Simulation summary

Formula; Case; Theory; Remark; Result
aminated monoclinic HfO2(001) surface with 3.8 NH2 and 3.8 OH groups per nm² (all in bridging sites); "HfCl4 adsorbed on a full inhibitor layer of aniline (bound by aniline + NH2* → C6H6N* + NH3; 3.8 per nm²), 1.06 nm² cell, gas at 10 Pa"; transition-state theory on ωB97M-V//r2SCAN+rVV10; "not checked against measurements; the slab has a lower form; with estimated vibrations"; log10 of the equilibrium fractional coverage by the intact molecule, ignoring reactions (250 °C) -1.8
pristine TiN(100); "reaction AlHMe2 → C2H6Al* + H* (by C-H scission, on the surface's metal atoms; AlHMe2 = hydridodimethylaluminium) at a full inhibitor layer of aniline (bound by aniline → C6H6N* + ½ H2; 4.5 per nm²), 1.78 nm² cell"; optB88-vdW//r2SCAN+rVV10; "not checked against measurements; other bonds change too"; reaction energy (from the separated reactants to the adsorbed products) 0.86 eV